Ba$_{6}$RhPt$_{2}$ (Pnnm) by r2SCAN -> theoretical density 5.62 g cm⁻³, ΔE vs. competing phases 15 meV/atom, atomisation energy per atom 3.77 eV/atom, N(E$_{F}$) 0.60 per eV per atom
Cu$_{3}$Cr$_{4}$Se$_{8}$ (Imm2) by r2SCAN -> theoretical density 5.84 g cm⁻³, ΔE vs. competing phases 19 meV/atom, atomisation energy per atom 3.70 eV/atom, N(E$_{F}$) 0.30 per eV per atom
Ta$_{4}$BeAl (P4/mcc) by r2SCAN -> theoretical density 13.22 g cm⁻³, ΔE vs. competing phases 1 meV/atom, atomisation energy per atom 6.78 eV/atom, N(E$_{F}$) 0.47 per eV per atom
MgBeSn$_{2}$As$_{4}$ (I$\bar{4}$) by r2SCAN+rVV10 -> theoretical density 4.82 g cm⁻³, ΔE vs. competing phases 23 meV/atom, atomisation energy per atom 3.41 eV/atom
BaLu$_{2}$O$_{4}$ (Pnma) by r2SCAN -> theoretical density 8.82 g cm⁻³, ΔE vs. competing phases -1 meV/atom, atomisation energy per atom 6.73 eV/atom
Ce$_{3}$SbTe$_{2}$ (P$\bar{3}$m1) by r2SCAN+rVV10 -> theoretical density 6.66 g cm⁻³, ΔE vs. competing phases 13 meV/atom, atomisation energy per atom 5.07 eV/atom, N(E$_{F}$) 0.85 per eV per atom
AgZnGaPo3 (Cm) by r2SCAN+rVV10 -> theoretical density 7.38 g cm⁻³, ΔE vs. competing phases 53 meV/atom, atomisation energy per atom 2.67 eV/atom, N(E$_{F}$) 0.02 per eV per atom
NaCaMnO$_{4}$ (Pnma) by r2SCAN+U -> theoretical density 3.08 g cm⁻³, ΔE vs. competing phases 12 meV/atom
Bi$_{3}$Se$_{2}$S (P$\bar{3}$m1) by r2SCAN+rVV10 -> theoretical density 7.73 g cm⁻³, ΔE vs. competing phases 28 meV/atom, atomisation energy per atom 3.03 eV/atom, N(E$_{F}$) 0.06 per eV per atom
HfTaFe$_{4}$ (P$\bar{3}$m1) by r2SCAN+rVV10 -> theoretical density 11.65 g cm⁻³, ΔE vs. competing phases 14 meV/atom, atomisation energy per atom 5.95 eV/atom, N(E$_{F}$) 0.70 per eV per atom
Ba$_{3}$In$_{2}$O$_{6}$ (I4/mmm) by r2SCAN -> theoretical density 6.41 g cm⁻³, ΔE vs. competing phases -16 meV/atom, atomisation energy per atom 4.95 eV/atom
CuInSiTe$_{4}$ (I$\bar{4}$) by r2SCAN -> theoretical density 5.37 g cm⁻³, ΔE vs. competing phases 9 meV/atom, atomisation energy per atom 3.11 eV/atom
Sr$_{5}$TaN$_{5}$ (Pbcm) by r2SCAN -> theoretical density 5.44 g cm⁻³, ΔE vs. competing phases -84 meV/atom, atomisation energy per atom 4.85 eV/atom
Fe$_{2}$Ga (Pnma) by r2SCAN -> theoretical density 8.08 g cm⁻³, ΔE vs. competing phases 26 meV/atom, atomisation energy per atom 4.15 eV/atom, N(E$_{F}$) 0.41 per eV per atom
YNi5 (P6/mmm) by r2SCAN -> theoretical density 7.99 g cm⁻³, ΔE vs. competing phases -29 meV/atom, atomisation energy per atom 4.86 eV/atom, N(E$_{F}$) 0.72 per eV per atom [observed: density 7.76 g/cm³ (CaCu5 type, X-ray density from lattice constants)]
ZnFeGe$_{2}$O$_{6}$ (C2/c) by r2SCAN+U -> theoretical density 5.32 g cm⁻³, ΔE vs. competing phases 26 meV/atom